Simulation summary

Task: estimate the r2SCAN+rVV10 result for monoclinic Ag2SnSe2 (C2/c, No. 15).
Answer: interband ε2 (3 eV) 12 and interband ε2 (5 eV) 7.2

Task: estimate the r2SCAN result for orthorhombic Hf2CuC (Cmcm, No. 63).
Answer: states at the Fermi level per eV per atom of its element (Hf 5d) 0.67, states at the Fermi level per eV per atom of its element (Cu 3d) 0.097 and states at the Fermi level per eV per atom of its element (C 2p) 0.11

Q: What does r2SCAN give for triclinic Os3Al2Si3 (P-1, No. 2)?
A: The electron mass (at 10° from [1−10]) is 0.46 m_e, the electron mass (at 12° from c) is 1.0 m_e and the electron mass (at 24° from [110]) is 4.4 m_e.

Task: estimate the r2SCAN result for monoclinic ZnZrNb2O8 (P2, No. 3).
Answer: quadrupole coupling size (Zr) 24.4 MHz and highest NQR line (Zr) 7.22 MHz

Q: What does HSE06 give for triclinic C14H9Cl2N3O3S (P-1, No. 2)?
A: The calculated least direct gap is 2.55 eV and the calculated band gap with spin-orbit coupling is 2.48 eV.

Task: estimate the r2SCAN result for trigonal CaAgZn2Al2 (P-3m1, No. 164).
Answer: states at the Fermi level per eV per atom of its element (Ca 3d) 0.51, states at the Fermi level per eV per atom of its element (Ag 4d) 0.050, states at the Fermi level per eV per atom of its element (Zn 3d) 0.010 and states at the Fermi level per eV per atom of its element (Al 3p) 0.40

Task: estimate the r2SCAN result for hexagonal CsRbGd2O4 (P-6m2, No. 187).
Answer: largest spin moment within a sphere 6.87 μB and best other order less best altermagnet -4.1 meV per magnetic atom

Task: estimate the r2SCAN result for orthorhombic Gd3NbO7 (Pnma, No. 62).
Answer: mean Bader basin volume (Gd) 14.7 Å³, mean Bader basin volume (Nb) 8.8 Å³ and mean Bader basin volume (O) 14.0 Å³

Task: estimate the r2SCAN+U shifted to the HSE06 gap result for monoclinic Na4NiPd3O8 (C2/m, No. 12).
Answer: calculated onset above band gap 0.54 eV, onset of direct absorption at 10 per μm 2.63 eV, direct absorption at 589 nm 6.8 per μm and efficiency of an ideal solar cell 0.5 μm thick by direct absorption 16.9 %

Task: estimate the r2SCAN result for HfCo3B2 (P6/mmm).
Answer: shear modulus 176 GPa, Young's modulus 435 GPa, Poisson ratio 0.23, density 10.4 g/cm³, hydrostatic bulk modulus 273 GPa and universal anisotropy index 0.06

Task: estimate the r2SCAN result for monoclinic HfZrS (C2/m, No. 12).
Answer: states at Fermi level with spin-orbit coupling 0.28 per eV per atom and cohesive energy with spin-orbit coupling 6.04 eV/atom

Q: What does r2SCAN give for orthorhombic NaCuPaS3 (Cmcm, No. 63)?
A: The electron mass (along a) is 2.7 m_e, the electron mass (along b) is 8.3 m_e and the electron mass (along c) is 10 m_e.

Q: What does r2SCAN+U give for orthorhombic MgZnMoO4 (Imma, No. 74)?
A: The field gradient Vzz (Mg) is -0.42 ×10²¹ V/m², the field gradient's asymmetry (Mg) is 0.53, the quadrupole coupling size (Mg) is 2.03 MHz, the highest NQR line (Mg) is 0.581 MHz, the field gradient Vzz (Zn) is 1.70 ×10²¹ V/m² and the field gradient's asymmetry (Zn) is 0.64.

Task: estimate the r2SCAN+rVV10 result for Cs3Cu2NpBr9 (C2/m).
Answer: formation energy -1.5 eV per atom

Q: What does r2SCAN+U+rVV10 give for Na2PbMnBr6 (R3)?
A: The electron density of states mass is 5.3 m_e, the effective density of conduction states at 300 K is 3e+20 per cm³, the distance to the next conduction band of its spin is 0.11 eV, the hole mass is 2.8 m_e, the hole density of states mass is 2.6 m_e and the effective density of valence states at 300 K is 1.1e+20 per cm³.

Q: What does r2SCAN give for hexagonal Dy2NiAs2 (P6_3/mmc, No. 194)?
A: The states at the Fermi level is 0.23 per eV per atom.

Q: What does r2SCAN give for YbPtIn4 (Cmcm)?
A: The elastic constant (C11) is 112 GPa, the elastic constant (C12) is 38.6 GPa, the elastic constant (C13) is 66.8 GPa, the elastic constant (C22) is 144 GPa, the elastic constant (C23) is 50.3 GPa and the elastic constant (C33) is 85.1 GPa.

Q: What does r2SCAN+rVV10 shifted to the HSE06 gap give for monoclinic Cs3MoS3 (C2/m, No. 12)?
A: The calculated onset above band gap is 0.15 eV, the onset of direct absorption at 10 per μm is 1.99 eV, the direct absorption at 589 nm is 14 per μm and the efficiency of an ideal solar cell 0.5 μm thick by direct absorption is 19.4 %.

Task: estimate the r2SCAN+rVV10 result for monoclinic Rb3YPu2S6 (C2/m, No. 12).
Answer: mean Bader basin volume (Rb) 27.6 Å³, mean Bader basin volume (Y) 14.8 Å³, mean Bader basin volume (Pu) 20.8 Å³ and mean Bader basin volume (S) 32.7 Å³

Task: estimate the r2SCAN result for orthorhombic YMo2SiC (Cmcm, No. 63).
Answer: formation energy -0.5 eV per atom

Task: estimate the r2SCAN result for tetragonal CrRh2 (I4/mmm, No. 139).
Answer: states at the Fermi level per eV per atom of its element (Cr 3d) 0.69 and states at the Fermi level per eV per atom of its element (Rh 4d) 1.00

Q: What does r2SCAN give for Pt2PdSi (Cmcm) (remark: metallic, and in good metals electrons carry most of the heat)?
A: The bulk over shear modulus is 5.29, the longitudinal sound speed is 4.31 km/s, the transverse sound speed is 1.68 km/s, the mean sound speed is 1.90 km/s, the Debye temperature is 231 K and the minimum lattice thermal conductivity is 0.71 W/(m K).

Q: What does r2SCAN give for monoclinic Zr8Co2Rh (C2/m, No. 12)?
A: The absorption of a small sphere in water (400 to 700 nm) is 12 μm²/μm³ and the absorption of a small sphere in water (700 to 1350 nm) is 3.9 μm²/μm³.

Task: estimate the r2SCAN result for monoclinic MgTiAu6 (C2/m, No. 12).
Answer: mean Bader basin volume (Mg) 5.6 Å³, mean Bader basin volume (Ti) 10.1 Å³ and mean Bader basin volume (Au) 20.2 Å³

Q: What does r2SCAN+U shifted to the HSE06 gap give for tetragonal MnHf(AsO4)2 (I-4m2, No. 119)?
A: The refractive index at 589 nm (across c) is 1.88 and the refractive index at 589 nm (along c) is 2.00.

Q: What does r2SCAN give for triclinic BiVS2 (P-1, No. 2)?
A: The formation energy is -0.8 eV per atom.

Task: estimate the r2SCAN result for RhIr2Pt (R3m).
Answer: elastic constant (C11) 578 GPa, elastic constant (C12) 215 GPa, elastic constant (C13) 189 GPa, elastic constant (C33) 559 GPa, elastic constant (C44) 137 GPa and elastic constant (C14) 29.0 GPa

Q: What does r2SCAN give for tetragonal Ca2ScPt7Ge3 (I-4m2, No. 119)?
A: The permittivity at 633 nm (ε1) is -1.3 and the permittivity at 633 nm (ε2) is 24.

Q: What does r2SCAN give for hexagonal Nb4ZnGeC2 (P-6m2, No. 187)?
A: The permittivity at 633 nm (ε1) is 4.6 and the permittivity at 633 nm (ε2) is 20.

Q: What does r2SCAN give for Co3Pd5 (P4/mmm)?
A: The log moment slope with log volume is 0.10 and the hydrostatic bulk modulus is 178 GPa.

Q: What does r2SCAN give for trigonal K3YOs2O9 (P-3m1, No. 164)?
A: The plasma frequency is 2.73 eV, the rms Fermi velocity is 3.66 ×10⁵ m/s, the resistivity times mean free path is 24.8 ×10⁻¹⁶ Ω m², the lowest plasma frequency is 1.04 eV, the highest plasma frequency is 3.26 eV and the resistivity times mean free path along best axis is 17.4 ×10⁻¹⁶ Ω m².

Q: What does r2SCAN+rVV10 give for orthorhombic CaSnBi (Cmcm, No. 63)?
A: The field gradient Vzz (Ca) is 0.87 ×10²¹ V/m², the field gradient's asymmetry (Ca) is 0.34, the quadrupole coupling size (Ca) is 0.861 MHz, the highest NQR line (Ca) is 0.182 MHz, the field gradient Vzz (Sn) is -7.43 ×10²¹ V/m² and the field gradient's asymmetry (Sn) is 0.27.